{"compound": "monoclinic F9Fe2LiPb", "space_group": "No. 15", "method": "PBE+U", "net spin moment [Bohr magnetons per atom]": 0.00}
{"compound": "monoclinic AgCrNiO4", "space_group": "No. 11", "method": "r2SCAN", "net spin moment [Bohr magnetons per atom]": 0.00}
{"compound": "AgCoPdSn", "space_group": "Pm", "method": "vdW-DF-cx", "net spin moment [Bohr magnetons per atom]": 0.34}
{"compound": "monoclinic Co5Pd3", "space_group": "No. 12", "method": "WC", "net spin moment [Bohr magnetons per atom]": 1.22}